First-principles data

With r2SCAN, we obtain for ordered Sn0.5Ge0.5Se2 (space group P1) an a-axis lattice constant of 6.555 Å, a cell length b of 6.556 Å and a cell parameter along the c axis of 8.604 Å.

With optPBE-vdW, we obtain for güggenite (MgCu2O3) a DOS near E_F (about ±0.4 eV) of 0.382 states/eV per atom.

With r2SCAN+SOC, we obtain for ordered Ta0.4375Nb0.5625 (space group Pm-3m) a DOS near E_F (about ±0.4 eV) of 1.347 states/eV per atom.

With AM05, we obtain for La3NPSb (space group P21/m) (remark: doubtful: it includes the strain energy of another functional's geometry) a formation enthalpy of -1.4 eV atom⁻¹.

With r2SCAN, we obtain for the W_Ru defect (next to 2 Al, 2 Rh, 4 Ru and 6 Ti) in Ti2Ru3RhAl2 (space group Pmm2) (1 in 12) a DOS near E_F (about ±0.4 eV) of 0.483 states/eV per atom.

With r2SCAN, we obtain for the ordered Hf0.25Zr0.5Ti0.25N (010) surface (space group C2/m) (6.3 Å film) a calculated band gap of 0.0 eV.

With HSE06, we obtain for the V_Be^{0} defect in BeZnS2 (space group Pna21) (32-atom cell) a calculated widest band gap in the vicinity of the Fermi level of 3.996 eV, a calculated HOMO-LUMO energy gap ΔE_HL of 0.000 eV, a total spin magnetic moment of the cell of 2 Bohr magnetons and a largest local magnetic moment (spin contribution) of 0.317 Bohr magnetons.

With PBEsol, we obtain for ScPt2Zn (space group P63/mmc) a bulk modulus of 162 GPa.

With HSE06, we obtain for a (110)-oriented slab of Mn2CoZn (about 8 Å thick) a magnetic moment of 2.4 μB/atom.

With r2SCAN+D3(BJ)-ATM, we obtain for the Rh3Cu7 (110) surface (space group C2/m) (3.5 Å film) a surface formation energy of 2.3 J/m².

With HSE06, we obtain for the Nb2CuSi2 (100) surface (space group Immm) (3.7 Å film) (remark: doubtful: it includes the strain energy of another functional's geometry) a surface formation energy of 2.4 J/m².

Calculations on AgHg2InSe3S (space group Cm) with PET-MAD-S 1.6 (machine-learned potential) yield a S-wave velocity of the polycrystalline material of 1.361 km/s and a Debye temperature from elastic constants of 150.8 K.

With LDA, we obtain for Co3AgCu3 (space group Cm) a calculated band gap of 0.0 eV.

With r2SCAN, we obtain for the Cu_Mg defect (site 2 of 2) in ordered Mg0.4Cd0.4Hg0.2S (space group P1) (1 in 6) a total spin magnetic moment of the cell of 1 Bohr magnetons and a largest local magnetic moment (spin contribution) of 0.414 Bohr magnetons.

With HSE06, we obtain for the Zr3Ti3GeSi2 (10-10) surface (space group P-62m) (12.2 Å film) an electron work function of 3.5 eV.

With r2SCAN+SOC, we obtain for the Te_Se defect (next to 2 Sc and 4 Y) in YScSe2 (space group P4/mmm) (1 in 16) (remark: doubtful: it includes the strain energy of another functional's geometry) a substitution energy E_sub of 1.4 eV.

Calculations on the As_S defect (next to 4 Cd) in ordered Cd0.8Zn0.2S0.8Te0.2 (space group I-4m2) (1 in 12) with r2SCAN yield an a-axis lattice constant of 4.139 Å, a cell parameter along the c axis of 30.36 Å, a ⟨d_NN⟩ (dopant site, 4-fold coordination) of 2.558 Å and a ΔV/V (per-atom volumes) of 0.603 %.

Calculations on HfSnS2Te2 (space group P2/m) with rev-vdW-DF2 yield a DOS near E_F (about ±0.2 eV) of 0.243 states/eV per atom.

Calculations on the Lu_Sc defect in cubic Laves phase ScIr2 (1 in 8) with vdW-DF yield a DOS near E_F (about ±0.4 eV) of 0.774 states/eV per atom.

With PET-OMat-S (machine-learned potential), we obtain for the Ti_Pt^{0} defect in TiPtCuAl (space group F-43m) (32-atom cell, from the pure elements) an E_f of 2.7 eV.

With r2SCAN, we obtain for the Mg3Ga (311) surface (space group Pm-3m) (11.7 Å film) a surface formation energy of 0.8 J/m².

Calculations on the Cs3VO2S2 (100) surface (space group Imm2) (16.3 Å film) with vdW-DF3-opt2 yield a conduction band minimum below the vacuum level of 2.1 eV.

With r2SCAN, we obtain for Ba2BiTaO6 (space group R-3) an a-axis lattice constant of 6.096 Å and a cell parameter along the c axis of 14.71 Å.

Calculations on Zn substituting for Mo in WC-type MoN (space group P-6m2) (12.5% Zn) with MS0 yield a DOS near E_F (about ±0.4 eV) of 0.418 states/eV per atom.

Calculations on BaBeAsH (space group P3m1) with HSE06 yield a Hill-averaged shear modulus G_H of 44.15 GPa, a VRH Young's modulus of 105.4 GPa, a C11 of 122.9 GPa, a C12 of 24.67 GPa, a C13 of 30.46 GPa and a C33 of 101.0 GPa.

Calculations on the SrY2Ni4Ga2 (110) surface (space group C2/m) (7.6 Å film) with vdW-DF2 yield a DOS near E_F (about ±0.2 eV) of 0.821 states/eV per atom.

With HSE06+D3, we obtain for a 2D slab of ordered Hf0.75Ti0.25S2 (space group R-3m) (1 layer) a calculated direct gap E_g,dir of 1.584 eV.

Calculations on V substituting for Hf (site 1 of 3) in Hf3SnO8 (space group P2) (1 in 6) with GW (G0W0@r2SCAN) yield a calculated HOMO-LUMO energy gap ΔE_HL of 2.076 eV.

Calculations on the V_Se^{0} defect (site 1 of 2) in Ag2Ga2Se3Po (space group C2) (32-atom cell, from the pure elements) with r2SCAN+D3(BJ)+SOC (remark: doubtful: it includes the strain energy of another functional's geometry) yield an E_f of 1.9 eV.

With HSE06, we obtain for K3H2F (space group I4/mmm) a calculated widest band gap in the vicinity of the Fermi level of 5.074 eV and a calculated HOMO-LUMO energy gap ΔE_HL of 5.074 eV.

With PBEsol, we obtain for the CaBe2P2 (11-20) surface (space group P-3m1) (9.3 Å film) a VBM depth below vacuum of 4.1 eV.

Calculations on the BeTl2SiTe4 (100) surface (space group I-42m) (8.3 Å film) with LDA yield a calculated band gap of 0.5 eV.